Computed values

We ran r²SCAN+U on BaCrSiO4 (Pmn2_1) and found that its density is 4.36 g/cm³.